Calculated properties

We ran HSE06 on r²SCAN geometries on an O atom (bonded to 1 In and 3 Zn; 2.93 Å from the defect) at an O vacancy with one H 2.7 Å away (charge -1; as H on metal; the missing O was bonded to 1 In, 1 Ga and 1 Zn; the metals nearest to the vacant site are Ga at 1.6 Å, Zn at 1.7 Å, In at 2.3 Å, Zn at 3.2 Å and Zn at 3.7 Å) in amorphous In-Ga-Zn-O (In:Ga:Zn = 5:1:6) (remark: such values missed their lab check; a learned potential made the glass; it may ionize in a larger cell; metals trap two of the electrons, and in HSE06 such forms are almost never as stable as charge +1) and found that its nuclear quadrupole coupling constant C_Q of ¹⁷O is 1.37 MHz.
When an O atom (bonded to 1 In and 3 Zn; 3.00 Å from the defect) at interstitial H (charge -1; as H on metal; nearest metals In at 1.8 Å, Zn at 1.8 Å, Zn at 2.8 Å, Zn at 2.9 Å and Zn at 3.0 Å) in indium zinc oxide (amorphous, 1 In per 5 Zn) is calculated with DFT-r2SCAN (remark: such values missed their lab check; a learned potential made the glass; usually not the lowest form at this charge), the nuclear quadrupole coupling constant C_Q of ¹⁷O is 2.11 MHz and the asymmetry parameter η of the electric field gradient tensor is 0.39.
We ran rev-vdW-DF2 on H transfer to the surface (N(CH3)2* → CH3NCH2* + H*) on the Si-terminated NbSi2(10-12) slab with a preadsorbed N layer of 5.9 atoms nm⁻² (supercell area of 1.53 nm²) (remark: this method missed its lab check on clean surfaces' barriers; the surface itself rearranges; the layer has a lower arrangement that the search missed; the barrier may be too low, as DFT didn't follow the whole path) and found that its activation energy from the adsorbed reactant is 1.33 eV.
We ran r²SCAN+rVV10 on the etch step (*Ge)(*GeH)Ge(OH)2 + HF(g) → (*GeH)GeF(OH)2 + *GeH (HF breaking the Ge-Ge back bond; once the site has reacted with 1 H2O) on Ge(110):H (1 H per top Ge) (cell area 1.36 nm²) and found that its outward supercell dipole with surface-bound products minus that of the starting surface is -0.09 e Å.
We ran LAK on r²SCAN geometries on an O atom (bonded to 1 In, 1 Ga and 1 Zn; 3.05 Å from the defect) at an O vacancy with one H 2.6 Å away (charge -1; as H on metal; the missing O was bonded to 1 In and 2 Ga; the metals nearest to the vacant site are Ga at 1.4 Å, In at 1.9 Å, Ga at 2.1 Å, Zn at 3.1 Å and Ga at 3.4 Å) in amorphous In-Ga-Zn-O (In:Ga:Zn = 1:4:1) (remark: such values missed their lab check; a learned potential made the glass; metals trap two of the electrons, and in HSE06 such forms are almost never as stable as charge +1) and found that its nuclear quadrupole coupling constant C_Q of ¹⁷O is 4.79 MHz.
When Br migration by the interstitial mechanism in θ-Al2O3 (C2/m) (path: the lowest for long-range travel along one line, charge +1) is calculated with DFT-r2SCAN (remark: a rival form or path lies close; not checked against measurements), the migration energy Em at ΔV/V0 = -1.5% (hydrostatic) is 0.318 eV, the migration energy Em at ΔV/V0 = +1.5% (hydrostatic) is 0.248 eV, the migration energy at -2% biaxial strain in the (001) plane is 0.701 eV, the migration energy at +2% biaxial strain in the (001) plane is 0.031 eV, the migration energy at -1% strain under uniaxial stress along [100] is 0.334 eV and the migration energy at +1% strain under uniaxial stress along [100] is 0.237 eV.
When (CH3)2NNH2* → N(CH3)2* + NH2* on the Ir(111) surface with 1.9 (EtCp) nm⁻² preadsorbed (supercell area of 1.61 nm²) is calculated with harmonic transition-state theory on RPBE//rev-vdW-DF2 (remark: may be too fast, as any rise to the separated fragments isn't counted), the lg(k_fwd/s⁻¹) at 200 °C is 8.7, the lg(k_fwd/s⁻¹) at 300 °C is 9.3 and the lg(k_fwd/s⁻¹) at 400 °C is 9.7.
We ran LC-ωPBE-D3(BJ)/SMD//B3LYP-D4 on the aqueous cleavage of the Ge-Si bond of Ge(OH)-Si at a corner of a ten-atom cage cut from silicon and capped with H, as on a (111) face, with Si elsewhere (a cluster model of SiGe) by HF (3 additional explicit H₂O, etchant at 1 mol L⁻¹, alternative pathway (direct, no adduct) rather than the lowest found) (remark: this method missed its lab check; rough, as a constrained structure stands in for a saddle; ωB97M-V's barriers for Ge and SiGe are far above those from measured etch rates) and found that its ΔG‡ at 25 °C (maximum rise in G from the reactants or any prior minimum) is 173.4 kJ mol⁻¹.